Computed values

Formula; Space group; expt.; Functional; Formation enthalpy [eV/atom]
Sc7ZrB16; P6/mmm; -; r2SCAN; -0.93
YPO4; P21/c; -; HSE06; -3.14
Bi4B6O15; C2/c; -; r2SCAN+rVV10; -2.18
Cr3VO6; R3; -; r2SCAN+U; -2.40
BaSiO3; P21/c; BaSiO3 (P212121): formation enthalpy = -1620.5 kJ/mol, or -3.359 eV/atom (298 K); r2SCAN+rVV10; -3.27
BeAl2SiN4; I-42m; -; HSE06; -1.36
Cu24MnSn3W4S32; I-42m; -; r2SCAN; -0.45
GeSiO4; Cmmm; -; r2SCAN; -2.33